Computed values

Li3MnO4 (Pmn21), F substituting for O (site 1 of 3), 6.25% F / r2SCAN+rVV10 / calculated width of the largest electronic gap close to EF 1.733 eV / calculated energy gap between occupied and unoccupied states 1.733 eV
Cd1 Na1 O2 Rb1, slab cut parallel to the (001) plane, film thickness ~7 Å, plane indexed on the ordered lattice, Cs replacing the outermost Rb atoms / HISS / VBM depth below vacuum 4.64 eV
ordered In0.25Al0.75Sb (#160), (11-20) face, 8.8 Å slab / PET-OMAD-S+D3(BJ) (machine-learned potential) / specific surface energy 0.77 J/m2
Mg3 O6 Ru1 (#148), Mn incorporated on the Ru sublattice (site 2 of 2), 1/4 substitution / r2SCAN+rVV10 (remark: doubtful: it includes the strain energy of another functional's geometry) / energy of substitution -1.06 eV
Cu6 Ta1 Ti2 (#191), Li incorporated on the Cu sublattice, doped with 8.33% lithium / HSE06 / density of states N(E) averaged over approximately EF ± 0.4 eV 0.432 states/eV per atom
Ir2Pt (Cmcm) / HSE06 (remark: doubtful: it includes the strain energy of another functional's geometry) / enthalpy of formation 0.08 eV/atom
Cr1 La1 O8 P2 (#147), neutral interstitial H, 36 atoms/cell / r2SCAN+rVV10 / M_tot per cell 10 μ_B / largest atomic spin magnetic moment 3.307 μ_B
Al2 Cu4 Ti3 (#164), (11-20) face, 8.5 Å slab / SevenNet-l3i5 (machine-learned potential) / specific surface energy 1.49 J/m2
Nb3 O16 Sc4 Ta1 (#5) / r2SCAN / mass per unit volume 5.282 g/cm3 / mean nearest-neighbour distance 1.942 Å / a 9.621 Å / b lattice parameter 11.42 Å / lattice parameter c 7.023 Å / conventional-cell β 133.1 °
Pd1 Se1 Y2 (#166), Cl incorporated on the Se sublattice, 1/7 substitution / MACE-MPA-0 (machine-learned potential) / energy of substitution 0.40 eV
Ca1 Co1 Ga4 (#51), (001) face, 20.3 Å slab / SevenNet-l3i5 (machine-learned potential) / specific surface energy 0.49 J/m2
Cl6 Fr2 Pt1 (#225), Se incorporated on the Cl sublattice, 1/24 substitution / HSE03 (remark: doubtful) / calculated width of the largest electronic gap close to EF 1.259 eV
Al1 Ir1 Sc2 (#123) / r2SCAN / enthalpy of formation -0.83 eV/atom
Pd1 Sb2 Zr1, slab cut parallel to the (100) plane, film thickness ~8 Å, plane indexed on the ordered lattice, Sn replacing the outermost Sb atoms / LDA / calculated bandgap energy 0.00 eV
Hf3Mn2Pd (P4/mmm) / r2SCAN / density of states N(E) averaged over approximately EF ± 0.2 eV 0.378 states/eV per atom
Hf2TiMoN2 (Amm2), (010) surface, 11.2 Å film / TM (remark: doubtful: it includes the strain energy of another functional's geometry) / specific surface energy 2.88 J/m2